First-principles data

A (010) slab of monoclinic ordered InP0.5As0.5 (Cm, #8) (8.5 Å thick film) was studied in DFT-PBEsol, where its surface energy γ equals 0.60 J m⁻².

Within DFT-r2SCAN, a (110) slab of tetragonal Ca5Au4Ge (P4/mmm, #123) (7.5 Å thick film) is found to have a calculated band gap Eg of 0.00 eV.

Within DFT-r2SCAN, a neutral vacant Al site (Va_Al) (site 2 of 3) in tetragonal La2Cu3ZnAl4 (P-4m2, #115) (supercell size: 30 atoms) is found to have a DOS within ~0.4 eV of EF of 0.564 states/eV per atom.

A (001) slab of cubic NiBiSe (P2_13, #198) (6.1 Å thick film) was studied in r²SCAN+rVV10, where its VBM depth below vacuum equals 4.68 eV.